DFT results

According to r2SCAN, La8NP3S3 (R-3m) has a volume of 27 Å³/atom.
At the r2SCAN level, MgSnBi2 (I-42d) (remark: doubtful: it includes the strain energy of another functional's geometry) shows a formation energy of -0.1 eV/atom.
At the r2SCAN level, a neutral Ba vacancy in Ba2CaFeO6 (Fm-3m) (30-atom cell) shows a mean outward shift of the defect site's first shell of neighbours of 0.044 Å and a largest shift of a host atom of 0.095 Å.
According to LAK, a neutral Rh-on-Ca antisite in Ca2RhZn3 (R-3m) (24-atom cell, from the pure elements) (remark: doubtful: it includes the strain energy of another functional's geometry) has a formation energy of -0.2 eV.
At the PBEsol level, FeMnP2Zr (I-4m2) shows a lattice constant a of 3.749 Å and a lattice constant c of 9.026 Å.
At the PBEsol+SOC level, a (100)-oriented CoPdSi surface (P4/nmm) (3.5 Å film) shows a density of states within about 0.2 eV of the Fermi level of 1.191 states/eV per atom, a largest spin moment on one atom of 1.103 μB and a largest orbital moment on one atom, in size of 0.104 μB.
According to HLE16, Hg2In3Li3S7Se (P1) has an electron effective mass of 0.37 m_e.
According to LDA, a (100)-oriented Ag2Al2Sr surface (I4/mmm) (4.3 Å film) has a work function of 3.6 eV.
According to HSE06, antimony incorporated on the zinc sublattice (Sb_Zn) in wurtzite zinc(II) sulfide (P6_3mc) (5.56% Sb) has a calculated widest gap near the Fermi level of 1.272 eV, a net spin moment of the cell of 1 μB and a largest spin moment on one atom of 0.292 μB. In the lab, undoped ZnS (2H, P63mc) shows a band gap of 3.91 eV (2 K, gap at Gamma).
According to PET-OMat-S (machine-learned potential), Ni4P2Sr (Cmmm) has a volume of 15 Å³/atom.
According to vdW-DF-cx, a neutral S vacancy (next to 2 Mo and 1 V) in V2ReMoS8 (Pmm2) (24-atom cell, from the pure elements) (remark: doubtful: it includes the strain energy of another functional's geometry) has a formation energy of 3.4 eV.
At the PET-OMAD-S (machine-learned potential) level, a neutral palladium-on-selenium antisite (Pd_Se) in Pd3Se2 (R32) (45-atom cell, Pd-rich) shows a formation energy of 1.7 eV.